{"compound": "transformation of surface-bound Ti(NH3)I into surface-bound Ti(NH2)(HI) on the nitrogen/titanium-terminated (100) face of TiN", "method": "harmonic transition-state theory on rev-vdW-DF2", "remark": "this method missed its lab check on barriers; the barrier may be too low, as DFT didn't follow the whole path", "log₁₀ of the forward rate constant kf (s⁻¹) at 200 °C": -8.4, "log₁₀ of the forward rate constant kf (s⁻¹) at 300 °C": -4.5, "log₁₀ of the forward rate constant kf (s⁻¹) at 400 °C": -1.8, "300 °C reverse rate constant, log10(k/s⁻¹)": 5.1}
{"compound": "bare Mo(110)", "system": "reaction C2H3O* + H2O → C2H4O + OH* at a full inhibitor layer of acetic acid (bound by AcOH → C2H3O* + O* + ½ H2; 3.9 per nm²), 1.54 nm² cell", "method": "RPBE//r²SCAN+rVV10", "remark": "r2SCAN+rVV10 missed its lab check on layers' densities and losses", "surface reaction barrier starting from the adsorbed state [eV]": 1.35, "transition-state energy relative to the separated reactants [eV]": 1.29, "energy of the adsorbed products relative to the separated reactants [eV]": 0.44, "reaction energy between isolated reactants and isolated products [eV]": 0.26, "net reaction energy with reactants and products at infinite separation and the surface annealed [eV]": -0.34, "byproduct desorption energy, E_des [eV]": -0.19}
{"compound": "α-quartz SiO2", "system": "Al_Si–N_O, charge 0, spin 1, about C1 symmetry, nucleus: Al with 3 O at 1.69 to 1.70 Å and 1 N at 1.93 Å, part of the defect, 1.93 Å from the atom with the most spin", "method": "PBEsol on HSE06 geometries", "remark": "the isotropic part lacks core polarization", "²⁷Al isotropic hyperfine coupling constant [MHz]": -15.5, "²⁷Al anisotropic hyperfine constant b (A∥ = a + 2b) [MHz]": 1.05}
{"compound": "Si(001)-(2×1):Cl", "system": "reaction AsH3(g) + Cl* → AsH2* + HCl(g) (exchange with a surface group; the two bonds swap partners) at a surface Ge atom next to Ge, A = 2.36 nm² per surface cell", "method": "transition-state theory on RPBE//r²SCAN+rVV10", "remark": "not checked against measurements", "log₁₀ of the rate of crossing the barrier from the gas, per free site, in s⁻¹, at p = 1 Torr and T = 400 °C": -10.4, "log₁₀ of the rate of crossing the barrier from the gas, per free site, in s⁻¹, at p = 1 Torr and T = 600 °C": -7.4, "log₁₀ of the rate of crossing the barrier from the gas, per free site, in s⁻¹, at p = 1 Torr and T = 800 °C": -5.5, "log₁₀ of the rate of crossing the barrier from the gas, per free site, in s⁻¹, at p = 1 Torr and T = 1000 °C": -4.2}
{"compound": "Si(100)-(2×1) with the dangling bond of each dimer atom saturated by H", "system": "band of the Si-H stretch of SiH bonded to three Si (3 modes per cell) at the reacting site after the step Si-H* + SiCl4 → Si-SiCl3* + HCl, in-plane cell area of 1.2 nm²", "method": "rev-vdW-DF2", "remark": "the product may have lower forms", "mean bond distance of the stretching bonds [Å]": 1.501}
{"compound": "aqueous Si–N bond cleavage in SiF3-N(SiH3)2 (Si3N4 cluster model) by H2O with the assistance of H2SO4", "system": "reactants plus 3 explicit H2O, preformed etchant complex conc. 1 M, associative mechanism", "method": "PBE0-D3(BJ)/SMD//B3LYP-D4", "remark": "this method missed its lab check; ωB97M-V's Si-N barriers are far below those from measured etch rates", "Gibbs free energy barrier at 25 °C (largest rise from the reactants or any preceding minimum) [kJ mol⁻¹]": 54.2, "log10(k_Eyring/s⁻¹) per bond at 25 °C with 1 mol/L pre-associated etchant": 3.3}
{"compound": "amorphous In-Ga-Zn oxide (In:Ga:Zn = 2:1:3)", "system": "O atom (bonded to 2 In and 1 Zn; to 2 In and 2 Zn without the defect; 1.34 Å from the defect) at interstitial H (charge -1; as a hydroxyl; nearest metals Zn at 2.3 Å, Zn at 2.4 Å, Zn at 2.5 Å, In at 2.5 Å and Zn at 2.7 Å)", "method": "DFT-r2SCAN", "remark": "not checked against measurements; a learned potential made the glass; it may ionize in a larger cell; metals trap two of the electrons, and in HSE06 such forms are almost never as stable as charge +1; includes a lasting rearrangement of the glass; without the cell's charged background, about 0.2 eV higher per unit of positive charge; with the core hole its sign may differ", "initial-state chemical shift of the O 1s binding energy from its mean in the defect-free film [eV]": -0.65, "ΔEB(O 1s, initial state) with respect to the same site in the defect-free cell [eV]": -0.41}
{"compound": "lanthanum-doped wurtzite AlN (8.33% of cation sites)", "system": "(0001)-oriented film at +3% epitaxial strain, biaxial, one Al44La4N48 special quasirandom structure, uniform switching through the hexagonal layered (h-BN-type) phase", "method": "DFT-PBEsol", "remark": "not checked against measurements", "energy barrier for polarization reversal [meV per formula unit]": 225.9, "ΔE(reversed − initial), same dopant site occupancy [meV per formula unit]": 0.8, "spontaneous polarization Ps (half the switched charge along c) [μC/cm²]": 111.2}
{"compound": "gaseous Hf(NMe2)2(NEtMe)⁻", "system": "singlet, anion of: bis(dimethylamido)(ethylmethylamido)hafnium", "method": "ωB97X-D3(BJ)", "remark": "more diffuse functions might bind the anion more", "Hf–N distance (center to ligand) [Å]": 2.079, "N-Hf-N bond angle (min.) [degrees]": 112, "largest angle subtended at Hf by two N atoms [degrees]": 127}
{"compound": "clean m-HfO2(001)", "system": "C atom (in C2H3O; bonded to 3 H and C) of reacted acetic acid (split into C2H3O (on Hf and O) and OH (on Hf)), adsorption density 0.95 nm⁻²", "method": "r²SCAN+rVV10", "remark": "the surface is metastable, as it has a lower form; other products may be lower", "C–H bond length [Å]": 1.09, "internuclear distance of the carbon-carbon bond [Å]": 1.49, "perpendicular height above the outermost heavy atom of the adsorbate-free substrate [Å]": 2.3}
{"compound": "gaseous Si(CH2SiMe3)(OMe)3", "system": "name: trimethoxy(trimethylsilylmethyl)silane", "method": "PBE0-D3(BJ)//ωB97X-D3(BJ)", "remark": "not checked against measurements", "vertical IP [eV]": 9.30, "adiabatic ionization energy (cation is a weakly bound complex of fragments) [eV]": 8.19}
{"compound": "amorphous InGaZnO4 (a-InGaZnO4)", "system": "Ga atom (bonded to 4 O; 3.60 Å from the defect) at an O vacancy holding two H (charge +2; as one H on metal and a hydroxyl; the missing O was bonded to 1 In, 1 Ga and 1 Zn; nearest metals Ga at 1.8 Å, In at 2.4 Å, Zn at 2.5 Å, Zn at 3.0 Å and Ga at 3.6 Å)", "method": "DFT-r2SCAN", "remark": "such values missed their lab check; a learned potential made the glass", "gallium-71 quadrupolar coupling C_Q [MHz]": -15.4, "ηQ": 0.76}
{"compound": "HfCp2Me2 adsorbed on W(110), with half a layer of O in threefold hollows (2×1)", "system": "coverage 0.88 per nm², intact", "method": "vdW-DF2", "remark": "at best metastable, as a reacted form is lower in r2SCAN+rVV10", "length of the shortest adsorbate-to-surface C-W bond [Å]": 2.44}
{"compound": "gaseous CF3CO", "system": "name: trifluoroacetyl radical", "method": "B2GP-PLYP-D3(BJ)//ωB97X-D3(BJ)", "adiabatic ionisation energy [eV]": 8.60, "adiabatic electron affinity [eV]": 1.46}
{"compound": "dissociative electron attachment to gas-phase GaH(PH3) producing GaH⁻ and PH3", "method": "PBE0-D3(BJ)//ωB97X-D3(BJ)", "remark": "not checked against measurements", "thermodynamic threshold energy at 0 K [eV]": 0.10}
{"compound": "gas-phase reaction InMe2(OiPr) → InMe(OiPr) + Me", "method": "a collision-limit estimate on CCSD(T)//PBE0-D3(BJ)", "remark": "not checked against measurements", "log10(k∞,max/s⁻¹) at 200 °C": -11.0, "log10(k∞,max/s⁻¹) at 300 °C": -6.0, "log10(k∞,max/s⁻¹) at 400 °C": -2.4}
{"compound": "In(NCO)⁺ + NCO⁻ channel in the electron-impact ion-pair dissociation of gas-phase In(NCO)2", "method": "ωB97M-V//ωB97X-D3(BJ)", "remark": "not checked against measurements", "thermodynamic threshold energy at 0 K [eV]": 7.51}
{"compound": "TaNF2* dissociation into TaF2* and N* on the N-terminated ε-TaN(10-11) surface", "method": "harmonic transition-state theory on rev-vdW-DF2", "remark": "this method missed its lab check on barriers; the saddle has no imaginary mode on a rigid slab", "log₁₀ of the forward rate constant kf (s⁻¹) at 200 °C": -2.2, "log₁₀ of the forward rate constant kf (s⁻¹) at 300 °C": 0.5, "log₁₀ of the forward rate constant kf (s⁻¹) at 400 °C": 2.4, "log10 of the reverse rate coefficient in s⁻¹ per surface site at 300 °C, for unit coverages of the reacting species": 8.9}
{"compound": "the reaction BN* → B* + N* on Al/Ir-terminated IrAl(110)", "method": "r²SCAN+rVV10//rev-vdW-DF2", "remark": "the same calculation in rev-vdW-DF2 missed its lab check", "transition-state energy relative to the adsorbed reactant [eV]": 1.76}
{"compound": "C2H4* dissociation to 2 CH2* on Ru(10-11)", "method": "harmonic transition-state theory on RPBE//rev-vdW-DF2", "log₁₀ of the forward rate constant kf (s⁻¹) at 200 °C": 4.7, "log₁₀ of the forward rate constant kf (s⁻¹) at 300 °C": 6.3, "log₁₀ of the forward rate constant kf (s⁻¹) at 400 °C": 7.4, "log10 of the reverse rate coefficient in s⁻¹ per surface site at 300 °C, for unit coverages of the reacting species": 2.8, "log10 of the reaction probability per gas-surface collision at 300 °C": -3.8}
{"compound": "Mg + Y system (two neutral atoms in free space)", "system": "lowest state found, E(AB) − E(A) − E(B)", "method": "scalar-relativistic PBE0", "remark": "not checked against measurements", "interatomic potential at 3 Å [eV]": -0.143}
{"compound": "reaction [Co(H3SiO4)(H2O)5]⁺ + H3SiO4⁻ ⇌ [Co(H3SiO4)2(H2O)4] + H2O in water", "system": "ligand, in any protonation state: silicate", "method": "LC-ωPBE-D3(BJ)/SMD//B3LYP-D4 with no outer waters", "remark": "the same calculation in ωB97M-V/SMD missed its lab check; the method's mean absolute error on like measurements is 8.8 log units", "log K for binding at 25 °C": 8.6}
{"compound": "reaction of the In2O3 model cluster In(OH)2(H2O)-OIn(OH)2(H2O) with HF2⁻ and NH4⁺ in water that breaks the In–O bond", "system": "with 3 extra waters treated explicitly, 1 mol L⁻¹ preassembled etchant, metal first coordinates the incoming group", "method": "ωB97M-V/C-PCM//B3LYP-D4", "remark": "this method missed its lab check; no saddle was found, so a constrained structure stands in for it; in ωB97M-V/SMD it lies below a neighboring minimum, so is no barrier from that side; includes the metal's uptake of water; the metal may hold too few waters; forms with a further bridge, which can be much lower, were left out", "Gibbs energy of the In–O cleavage transition state (TS2) at 25 °C measured from the reactants at infinite separation [kJ mol⁻¹]": -58.0}
{"compound": "the Σ5 (210)[001] symmetric tilt grain boundary in CsCl-type NiAl", "method": "DFT-PBEsol", "remark": "not checked against measurements", "work of separation [J m⁻²]": 3.47}